DFT results

a-InGaZnO₄ at a low density of 4.75 g/cm³, In atom (bonded to 5 O and 1 H; to 5 O without the defect; 2.21 Å from the defect) at interstitial H (charge -1; as H on metal; nearest metals Ga at 1.6 Å, In at 2.2 Å, Zn at 3.5 Å, Zn at 3.8 Å and In at 4.0 Å) / HSE06 on r2SCAN geometries (remark: such values missed their lab check, which had only other elements; a learned potential made the glass; usually not the lowest form at this charge) / ¹¹⁵In quadrupolar coupling constant C_Q: 230 MHz